{"formula": "MgTi3N", "sg": "Pm-3m, #221", "xc": "DFT (r2SCAN)", "shear modulus [GPa]": 86, "Young's modulus [GPa]": 216}
{"formula": "quadruple perovskite NdCu3Fe4O12", "xc": "r2SCAN+U+rVV10", "shear modulus [GPa]": 105, "Young's modulus [GPa]": 270}
{"formula": "Fe6Ga2B", "sg": "P-3m1", "xc": "DFT (r2SCAN)", "shear modulus [GPa]": 52, "Young's modulus [GPa]": 141}
{"formula": "Cu3Ni4ScO12", "sg": "Im-3", "xc": "DFT (r2SCAN)", "shear modulus [GPa]": 97, "Young's modulus [GPa]": 255}
{"formula": "Mg2Ge2SbP3", "sg": "C2, #5", "xc": "DFT (r2SCAN)", "shear modulus [GPa]": 30, "Young's modulus [GPa]": 78}
{"formula": "ScMg2Al", "sg": "F-43m, #216", "xc": "DFT (r2SCAN)", "shear modulus [GPa]": 40, "Young's modulus [GPa]": 97}
{"formula": "HfMnGe", "sg": "Pnma, #62", "xc": "DFT (r2SCAN)", "shear modulus [GPa]": 88, "Young's modulus [GPa]": 216}
{"formula": "Ta5Mo11", "sg": "P4/mmm, #123", "xc": "DFT (r2SCAN)", "shear modulus [GPa]": 114, "Young's modulus [GPa]": 298}
{"formula": "TiRhAs", "sg": "Pnma, #62", "xc": "DFT (r2SCAN)", "shear modulus [GPa]": 82, "Young's modulus [GPa]": 216}
{"formula": "Sc4Hf3O12", "sg": "P-1, #2", "xc": "DFT (r2SCAN)", "shear modulus [GPa]": 82, "Young's modulus [GPa]": 217}
{"formula": "Si2Te", "sg": "Cmcm, #63", "xc": "r2SCAN+D4", "shear modulus [GPa]": 21, "Young's modulus [GPa]": 52}
{"formula": "Ti5In4Ga", "sg": "P4/mmm", "xc": "DFT (r2SCAN)", "shear modulus [GPa]": 62, "Young's modulus [GPa]": 153}
{"formula": "Y2Ni7", "sg": "R-3m, #166", "xc": "DFT (r2SCAN)", "shear modulus [GPa]": 64, "Young's modulus [GPa]": 169}
{"formula": "LaCu2O4", "sg": "C2/c, #15", "xc": "r2SCAN+U", "shear modulus [GPa]": 52, "Young's modulus [GPa]": 141}
{"formula": "Li2FeF5", "sg": "C2/c", "xc": "r2SCAN+U", "shear modulus [GPa]": 29, "Young's modulus [GPa]": 75}
{"formula": "lithium niobite (LiNbO2)", "xc": "DFT (r2SCAN)", "shear modulus [GPa]": 111, "Young's modulus [GPa]": 272}